tetragonal Nb3Te2 (niobium telluride) (space group I4/mmm), (001) facet by the study of adsorption in HSE06+D4 (starting from r2SCAN's structures) -> ΔE_ads of H (HSE06-D4) 0.19 eV, ΔE_ads of N (HSE06-D4) 2.08 eV, E_ads(H) − E_ads(N) (HSE06+D4) -1.90 eV
Mg2IrGe2 (space group C2/m) by r2SCAN -> shear modulus 35 GPa, Young's modulus (Y) 93 GPa
tetragonal Cu2CdSiSe4 (space group I-42m) by r2SCAN+rVV10 -> theoretical density 5.49 g/cc, ΔE vs. competing phases -1 meV/atom, cohesive energy 3.61 eV atom⁻¹
monoclinic Pt3SnBi5 intermetallic (space group P2/m), (001) facet by r2SCAN -> work function 4.01 eV